First-principles data

## orthorhombic V2TiMoO8 in Immm
r2SCAN results
a-axis length: 5.839 Å
b-axis lattice constant: 6.495 Å
lattice parameter c: 6.550 Å

## tetragonal TiTaW6 in P4/mmm, Bi_Ta, 1/4 substitution
r2SCAN results
a-axis length: 4.514 Å
lattice parameter c: 6.372 Å
doped-site bond distance d_avg, averaged over the 8 nearest neighbours: 2.831 Å
relative change in volume per atom: 1.246 %

## orthorhombic NbMoAg2Al4 in Pmm2
r2SCAN results
a-axis length: 3.861 Å
b-axis lattice constant: 3.942 Å
lattice parameter c: 8.482 Å

## PtZn3 in Pm-3m, Cu substituting for Pt, 1 in 8
r2SCAN results
a-axis length: 3.813 Å
doped-site bond distance d_avg, averaged over the 12 nearest neighbours: 2.675 Å
relative change in volume per atom: -0.616 %